## near-interface H interstitial in the m-ZrO2(001)/a-SiO2 stack, 1.5 Å from interface 1 in a-SiO2, bonded to 1 O for q = +1 and to 1 Si for q = -1
HISS results
remark: one site in one model; shallow levels aren't counted; includes a wider rearrangement of the stack; its depth differs with its charge
favored charge state at EF = EV of monoclinic ZrO2: 1 e
thermodynamically stable charge q with EF at EC of monoclinic ZrO2: -1 e